First-principles data

compound & system & theory & remark & emission width at 0 K (hole capture at charge -5) [eV] \\
\hline
ferroelectric orthorhombic HfO2 & Ta-on-Hf substitution, N↑ − N↓ equivalent to 1 μB at q = -4 and 0 μB at q = -5 & DD-r2SCAN & an unsure charge correction; such values missed their lab check & 0.45 \\